1. LaNiN (space group P42/mmc): r²SCAN bulk modulus K 132 GPa
2. cubic perovskite BaNbO3: r²SCAN formation energy per atom -3.12 eV atom⁻¹
3. O3Ti2 (space group C2/c, No. 15): DFT (HSE06) bandgap of the HSE06 calculation used as input to G0W0 1.71 eV
4. Ga4Sr (space group I4/mmm, No. 139): r²SCAN net magnetic moment μ 0.00 Bohr magnetons per atom